With r²SCAN ΔSCF on r²SCAN+rVV10 geometries, we obtain for a Mo atom (bonded to 6 F, and to O of the surface) of intact adsorbed MoF6 on monoclinic HfO2 with a fluorinated (001) face carrying bridging fluorine at an areal density of 7.6 nm⁻² (coverage 0.95 per nm²) (remark: not checked against measurements; one of several forms of this termination; the surface is metastable, as it has a lower form; partly dissociated, with a bond stretched by over 18%; at best metastable, as a reacted form is lower; less sure, as electrons probably drifted into a level that the hole pulls down; less sure for a transition metal in a compound) a Mo 3d5/2 BE shift from Mo with 6 bonded F neighbors in MoF6 vapor of -2.47 eV and a screening contribution to the Mo 3d5/2 binding energy shift with respect to Mo bound to 6 F atoms in gaseous MoF6 of -2.33 eV.